{"formula": "Nb5 Si4", "sg": "Pnma", "xc": "r2SCAN", "volumetric mass density [g/cm^3]": 6.74, "energy above the lowest-energy combination of other phases [meV per atom]": 39, "crystal binding energy relative to isolated atoms [eV/atom]": 6.28, "Fermi-level density of states [per eV per atom]": 0.54}
{"formula": "Hf3 S8 Sn2", "sg": "Pbam", "xc": "r²SCAN+rVV10", "volumetric mass density [g/cm^3]": 5.34, "energy above the lowest-energy combination of other phases [meV per atom]": 30, "crystal binding energy relative to isolated atoms [eV/atom]": 5.36}
{"formula": "Fe4ZnC2", "sg": "Pnma", "xc": "r2SCAN", "volumetric mass density [g/cm^3]": 7.40, "energy above the lowest-energy combination of other phases [meV per atom]": 235, "crystal binding energy relative to isolated atoms [eV/atom]": 4.82, "Fermi-level density of states [per eV per atom]": 0.49}
{"formula": "MnCo7As23S", "sg": "P1", "xc": "r2SCAN", "volumetric mass density [g/cm^3]": 6.67, "energy above the lowest-energy combination of other phases [meV per atom]": 56, "crystal binding energy relative to isolated atoms [eV/atom]": 3.55}
{"formula": "Al12 Ga3 Mo1 P1 Sb15", "sg": "R3m", "xc": "r²SCAN+rVV10", "volumetric mass density [g/cm^3]": 4.53, "energy above the lowest-energy combination of other phases [meV per atom]": 102, "crystal binding energy relative to isolated atoms [eV/atom]": 3.45}
{"formula": "Be16 H1 Ni16", "sg": "I4/mmm", "case": "without spin polarization", "xc": "r2SCAN", "volumetric mass density [g/cm^3]": 6.40, "crystal binding energy relative to isolated atoms [eV/atom]": 4.59, "Fermi-level density of states [per eV per atom]": 0.337}
{"formula": "Mn2Co5Si12", "sg": "P4/mmm", "xc": "r2SCAN", "volumetric mass density [g/cm^3]": 5.23, "energy above the lowest-energy combination of other phases [meV per atom]": 42, "crystal binding energy relative to isolated atoms [eV/atom]": 4.88, "Fermi-level density of states [per eV per atom]": 0.26}
{"formula": "Mg3 O6 W1", "sg": "R-3", "xc": "r2SCAN", "volumetric mass density [g/cm^3]": 5.38, "energy above the lowest-energy combination of other phases [meV per atom]": 33, "crystal binding energy relative to isolated atoms [eV/atom]": 5.76}
{"formula": "Cd4 Mg10 Sn1 Te16", "sg": "Imm2", "xc": "r²SCAN+rVV10", "volumetric mass density [g/cm^3]": 4.49, "crystal binding energy relative to isolated atoms [eV/atom]": 2.95}
{"formula": "Ag1 As4 Ca2 Cd3", "sg": "Pm", "xc": "r2SCAN", "volumetric mass density [g/cm^3]": 5.78, "energy above the lowest-energy combination of other phases [meV per atom]": 40, "crystal binding energy relative to isolated atoms [eV/atom]": 2.83, "Fermi-level density of states [per eV per atom]": 0.27}
{"formula": "Ba7 La1 O8", "sg": "Fm-3m", "xc": "r²SCAN+rVV10", "volumetric mass density [g/cm^3]": 6.28, "energy above the lowest-energy combination of other phases [meV per atom]": 14, "crystal binding energy relative to isolated atoms [eV/atom]": 5.54, "Fermi-level density of states [per eV per atom]": 0.17}
{"formula": "anatase TiO2", "lab value": "density 3.9 g/cm³ (anatase), cohesive energy 6.5625 eV per atom (anatase, 0 K)", "xc": "r2SCAN", "volumetric mass density [g/cm^3]": 3.88, "energy above the lowest-energy combination of other phases [meV per atom]": -151, "crystal binding energy relative to isolated atoms [eV/atom]": 6.78}